HfV2MoO6 [R3]
functional: r2SCAN+U
enthalpy of formation: -2.7 eV atom⁻¹

K3C2O6 [Pnnm, orthorhombic]
functional: DFT-r2SCAN
remark: metallic, and in good metals electrons carry most of the heat
bulk modulus divided by modulus of rigidity: 3.24
longitudinal speed of sound: 4.23 km s⁻¹
transverse speed of sound: 1.98 km s⁻¹
average sound velocity: 2.23 km s⁻¹
θ_Debye: 258 K
lower limit of lattice thermal conductivity: 0.69 W m⁻¹ K⁻¹

V3NbTe8 [Cm, monoclinic]
functional: r2SCAN+rVV10
mean atomic volume: 27 Å3/atom

MnCuKSe3 [P21/m, monoclinic]
functional: DFT-HSE06
theoretical E_gap: 0.0 eV

Fe2RbTe3 [Cmcm, orthorhombic]
functional: r2SCAN+rVV10
effective electron mass in the c direction: 2.0 m_e
conduction-band effective mass along b: 2.4 m_e
electron effective mass along the a axis: 3.2 m_e

ZnMg2 [Pnma, orthorhombic]
functional: DFT-r2SCAN
mean atomic volume: 19 Å3/atom

ReSrO4Cl [C2/m, monoclinic]
functional: DFT-r2SCAN
theoretical Eg (direct): 2.83 eV
theoretical fundamental gap including spin–orbit effects: 2.60 eV

SrCu6Zn6 [Immm]
functional: DFT-r2SCAN
average Bader volume of Sr: 16.8 Å³
average Bader volume of Cu: 14.0 Å³
average Bader volume of Zn: 14.6 Å³

GdTeO3Br [Pnma, orthorhombic]
functional: DFT-r2SCAN
enthalpy of formation: -2.2 eV atom⁻¹

FrSr(BH4)3 [P21212]
functional: DFT-r2SCAN
theoretical Eg (direct): 6.22 eV
theoretical fundamental gap including spin–orbit effects: 6.21 eV
theoretical minimum direct band gap with spin-orbit coupling: 6.21 eV

Al3Pd2Ba [Cmcm, orthorhombic]
functional: DFT-r2SCAN
absorptive part of the interband relative permittivity at 3 eV: 11
absorptive part of the interband relative permittivity at 5 eV: 5.8

ZnCuTe2 [R3m, rhombohedral]
functional: r2SCAN+rVV10
ωp: 3.86 eV
rms Fermi velocity ⟨v_F²⟩^(1/2): 5.82 ×10⁵ m/s
resistivity–mean free path product (ρλ): 20.0 ×10⁻¹⁶ Ω m²
lowest Drude plasma frequency: 3.57 eV
largest principal plasma frequency: 4.00 eV
electrical resistivity times electron mean free path (ρ·λ) for transport along the best axis: 18.4 ×10⁻¹⁶ Ω m²

K3La2YO6 [C2/m]
functional: r2SCAN shifted to the HSE06 gap
long-wavelength refractive index: 1.82
ε_inf: 3.33
index of refraction at 589 nm: 1.85
long-wavelength birefringence: 0.085
optical anisotropy Δn (589 nm): 0.092
Abbe coefficient: 38

SrZn2AlSn [I4mm]
functional: DFT-r2SCAN
real permittivity ε′ at 633 nm: 8.7
ε2 at 633 nm: 23

In2AgSbO6 [R3, rhombohedral]
functional: DFT-r2SCAN
enthalpy of formation: -1.5 eV atom⁻¹

SrBa2BN3 [P4/mmm, tetragonal]
functional: r2SCAN + SOC
r2SCAN+SOC band gap: 1.12 eV